First-principles data

## B2 AlRu [Pm-3m]
vdW-DF3-opt2 results
mean density of states in a window of roughly ±0.4 eV centred on E_F: 0.775 states/eV per atom

## ordered Ba0.5Sr0.5CuCrAs2 [C222]
r2SCAN+rVV10 results
mean density of states in a window of roughly ±0.4 eV centred on E_F: 0.380 states/eV per atom
spin polarisation near the Fermi level: 93.66 %
largest atomic spin magnetic moment: 3.202 μ_B

## Ti5SiMo2Ru4 [I4/mmm]
WC results
mean density of states in a window of roughly ±0.4 eV centred on E_F: 0.657 states/eV per atom

## RhIr2Ta3Zr6 [Cmmm], under biaxial strain of +1.5% in the (100) plane
DFT-r2SCAN results
mean density of states in a window of roughly ±0.4 eV centred on E_F: 0.832 states/eV per atom
energy relative to the unstrained structure: 6.028 meV per atom
mean in-plane stress σ_∥ (positive = tensile): 3.341 GPa